Computed values

When a neutral vacancy on the N sublattice (VN) (next to 3 Ge) in ordered ZrGe1.5Si0.5N4 in Imm2, #44 (pure-element reservoirs, 28-atom supercell) is calculated with r2SCAN, the defect formation energy is 1.55 eV.
When a neutral O vacancy (site 1 of 2) in Li2PdTeO6 in R3 (40-atom cell, from the pure elements) is calculated with LDA (remark: doubtful: it includes the strain energy of another functional's geometry), the defect formation energy is 2.81 eV.
We ran BEEF-vdW on a neutral Sb-on-Ca antisite defect (SbCa) in InPd4Ca2Sb3 in P-4m2, #115 (pure-element reservoirs, 30-atom supercell) (remark: doubtful: it includes the strain energy of another functional's geometry) and found that its defect formation energy is 2.56 eV.
We ran LDA on a neutral N-on-P antisite defect (NP) (site 2 of 3) in In6NP3As2 in Cm, #8 (pure-element reservoirs, 36-atom supercell) (remark: doubtful: it includes the strain energy of another functional's geometry) and found that its defect formation energy is 0.76 eV.